[r2SCAN] hexagonal SiGa (P63mc) (remark: doubtful): structural energy difference relative to the I-4m2 form = -51.13 meV/atom